Formula & Functional & Breaking Ta-C bond distance at the TS [Å] & Absolute value of the transition-state imaginary frequency, frozen slab [1/cm] & net QTAIM charge on the adsorbate in the transition state [e] & Zero-point vibrational energy correction to the forward reaction barrier [eV] \\
\hline
elementary step Ta(CH$_2$)(CH$_3$)$_2$Cl$_2$(ad) → Ta(CH$_3$)$_2$Cl$_2$(ad) + CH$_2$(ad) on ε-TaN(10$\bar{1}$1) terminated by N atoms & rev-vdW-DF2 & 2.77 & 57 & -0.90 & -0.04 \\
dissociation of adsorbed Ta(CH$_3$)$_3$ into adsorbed Ta(CH$_3$)$_2$ and CH$_3$ on the Si-terminated TaSi$_2$(10$\bar{1}$2) surface & rev-vdW-DF2 & 3.57 & 100 & -0.03 & -0.04 \\
dissociation of adsorbed Ta(CH$_3$)Cl$_2$ into adsorbed TaCl$_2$ and CH$_3$ on the Al-terminated Al$_3$Ta(110) surface & rev-vdW-DF2 & 3.99 & 34 & -1.55 & -0.03 \\